DFT results

At the DFT-HSE06 level, a C–C defect pair (C_N–C_N) in zincblende boron nitride (charge -1, spin 1/2, about C2v symmetry, nucleus: N with 4 B at 1.55 to 1.58 Å, 2.56 Å from the atom with the most spin, mean of 4 alike) shows a nitrogen-14 hyperfine interaction tensor eigenvalue closest to zero of 0.93 MHz, a ¹⁴N HFC principal value Aii (second largest in magnitude) of 1.03 MHz, a largest-magnitude principal component of the nitrogen-14 hyperfine interaction of 3.23 MHz and a part of the ¹⁴N hyperfine constant a_iso due to core-electron spin polarization of -0.68 MHz.